Calculated properties

AgAlP2S6 (C2)
functional: the study of doping limits (r2SCAN+rVV10, against HSE06's band edges)
n-type dopability limit below the conduction-band minimum (CBM): 1.55 eV
VBM-referenced Fermi energy at the hole-doping limit: 0.12 eV